DFT results

SiO₂ on Si(001), 1.5% biaxial tensile strain, Si atom (bonded to 3 Si at 2.37 to 2.48 Å; 2.1 Å from the defect's centre; 8.6 Å into the Si from the interface) at a Si vacancy (charge +1; spin moment 1 μB; 7.6 Å into the Si from the interface) in a stack by PBEsol ΔSCF on HSE06 geometries (remark: atoms' shifts narrowly missed their lab check; one small model of the interface; the frozen core made Si's shifts 12% too large in test molecules) => Si 2p initial-state shift referenced to the same atom without the defect 0.84 eV, final-state contribution to the Si 2p core-level shift relative to the same atom without the defect -0.43 eV
Si₄O₅N₂/Si(001), Si atom (bonded to 1 O at 1.63 Å, 2 N at 1.71 to 1.72 Å and 1 Si at 2.42 Å; 1.4 Å from the defect's centre; 1.0 Å into the amorphous Si4O5N2 from the interface) at an N vacancy (charge 0; spin moment 1 μB; 0.4 Å into the amorphous Si4O5N2 from the interface) in a stack by PBEsol ΔSCF on HSE06 geometries (remark: atoms' shifts narrowly missed their lab check; one small model of the interface; the frozen core made Si's shifts 12% too large in test molecules; includes this model's interface dipole) => initial-state contribution to the Si 2p core-level shift relative to the mean line position inside the defect-free Si 0.92 eV, Si 2p XPS shift, screening part (ref. average peak position inside defect-free silicon) 0.96 eV